According to r2SCAN, a Zn atom (neighbours O at 1.89, 1.95, 2.00 and 2.01 Å; nearest metal Zn at 2.97 Å; 3.65 Å from the defect) at an O vacancy (charge +2; the missing O was bonded to 1 In, 1 Ga and 1 Zn; nearest metals Zn at 1.7 Å, In at 2.3 Å, Ga at 2.3 Å, Ga at 3.3 Å and Zn at 3.5 Å) in amorphous InGaZnO4 of low density (4.75 g/cm³) (remark: not checked against measurements; a learned potential made the glass; without the cell's charged background, about 0.2 eV higher per unit of positive charge; with the core hole its sign may differ) has an initial-state Zn 1s core-level binding energy shift relative to the Zn average in the defect-free film of -0.04 eV and an initial-state Zn 1s core-level binding energy shift relative to the same atom in the defect-free structure of 0.57 eV.